Computed values

| Compound | Symmetry | Case | Functional | Remark | Result |
|---|---|---|---|---|---|
| ThRe2Si2 | Imma | - | DFT (r2SCAN) | - | ρ(300 K) 57.4 μΩ-cm |
| SnAg$_{2}$Ba$_{2}$ | C2/c | - | r2SCAN+rVV10 | - | current spin polarization P (majority minus minority) 0.00 %; root-mean-square band velocity at E$_{F}$ 3.15 10⁵ m/s; smallest principal value of the plasma frequency tensor 0.70 eV; resistivity × mean free path (ρλ) 217.7 10⁻¹⁶ Ω m²; resistivity times electron mean free path along the axis where the product is smallest 144.0 10⁻¹⁶ Ω m²; ρ × λ (worst-case axis) 317.4 10⁻¹⁶ Ω m² |
| Bi$_{3}$SbSe$_{6}$ | P2$_{1}$/m | - | phonons at Γ and the response to a field (r2SCAN+rVV10) | - | relative permittivity ε$_{r}$ (static, AMSET input) 54.2; effective polar phonon frequency in energy units 16 meV |
| Ca$_{3}$Ge$_{3}$V$_{2}$O$_{12}$ garnet | - | - | DFT (r2SCAN) | the magnetic order is undecided | largest atomic magnetic moment 1.54 Bohr magnetons; magnetic polarization J 0.00 T; E(lowest non-FM order) − E(FM) -1 meV per magnetic atom |
| Ga$_{4}$CdAs$_{4}$Se (11$\bar{2}$3) surface | R3m | - | DFT (r2SCAN) | may be polar | specific surface energy 0.76 J/m2 |
| Sn$_{2}$Au$_{7}$Ca$_{3}$Ge$_{2}$ | Imm2 | - | DFT (r2SCAN) | - | incompressibility 82 GPa |
| Li$_{2}$S$_{2}$ | P4$_{2}$/mnm | - | DFT (r2SCAN) | - | ΔH$_{f}$ -1.08 eV per atom |
| TlIrSm$_{4}$ (110) surface | F$\bar{4}$3m | - | DFT (r2SCAN) | - | specific surface energy 1.08 J/m2 |
| chalcopyrite AlAgS$_{2}$ | I$\bar{4}$2d | temperature: 300 | Boltzmann equation in the hybrid HSE06 | - | direction-averaged lattice thermal conductivity κ$_{lat}$ at room temperature from the HSE06 phonon BTE 1.46 W m-1 K-1; lowest directional lattice thermal conductivity at room temperature from the Boltzmann transport equation with HSE06 1.37 W m-1 K-1; κ$_{L}$ anisotropy (max/min) at room temperature from the HSE06 phonon BTE 1.09; average phonon linewidth as a percentage of frequency at room temperature from a BTE calculation at the HSE06 level 4.22 %; off-diagonal share of the lattice thermal conductivity at room temperature in an HSE06 BTE calculation 11.62 % |
| beta-AlNaO$_{2}$ | - | - | hybrid DFT (HSE06) | - | computed smallest valence-to-conduction band separation at the same k-point 5.76 eV |
| NiTeO$_{3}$ | Pnma | - | hybrid DFT (HSE06) | - | ΔH$_{f}$ -1.14 eV per atom |
| Li$_{2}$SiS$_{3}$ | Cmc2$_{1}$ | - | DFT (r2SCAN) | - | lattice contribution to the thermal conductivity along a at room temperature (Boltzmann transport, r2SCAN functional) 4.94 W m-1 K-1; component of the lattice thermal conductivity tensor along b at room temperature (DFT-r2SCAN, BTE) 6.21 W m-1 K-1; c-axis phonon thermal conductivity κ$_{ph}$ at room temperature (Boltzmann transport equation, r²SCAN meta-GGA) 7.41 W m-1 K-1; thermal-conductivity-weighted median phonon mean free path at room temperature from r2SCAN BTE calculations 70.1 nm; average LTC at room temperature excluding isotope scattering, from r2SCAN Boltzmann transport calculations 6.25 W m-1 K-1; Γ$_{4ph}$/Γ$_{total}$ of heat-carrying phonons at room temperature (r2SCAN, BTE) 14.2 % |
| InS | Pnnm | temperature: 300 | hybrid DFT (HSE06) | - | κ$_{L}$ along the highest-κ$_{L}$ direction (BTE, HSE06, 300 K) 9.73 W m-1 K-1; κ$_{L}$,avg (300 K, isotopically pure, BTE, HSE06) 6.62 W m-1 K-1; 4ph share of the total scattering rate of heat-carrying phonons at room temperature (HSE06 phonon BTE) 6.4 %; Λ$_{50}$ at room temperature (phonon BTE, HSE06) 102.4 nm; κ$_{ph}$(300 K) along a from HSE06 Boltzmann transport calculations 2.83 W m-1 K-1; κ$_{lat}$ along the b axis at room temperature from the phonon Boltzmann equation in HSE06 7.26 W m-1 K-1 |
| double perovskite BiNaCs$_{2}$Cl$_{6}$ | - | - | strained cells' levels (r2SCAN, without spin-orbit coupling) | - | electron deformation potential 1.2 eV |
| LiGaO2 | Pna21 | bands: hse06, direction: fastest, kelvin: 300, field: 100, length: 50, alpha: 0.93 | ensemble Monte Carlo (on r2SCAN's valleys corrected by HSE06, with an input set by hand) | with an input chosen by hand | mean electron velocity over the first 50 nm of travel (E = 100 kV/cm) 0.92 10⁷ cm/s; longitudinal electron mobility (∥ E, Monte Carlo) 200 cm2/V·s |
| CuGePS | R3m | - | r2SCAN+rVV10 | - | thermal-conductivity-weighted median phonon mean free path at room temperature from r2SCAN BTE calculations 176.3 nm; Γ$_{4ph}$/Γ$_{total}$ of heat-carrying phonons at room temperature (r2SCAN, BTE) 13.0 % |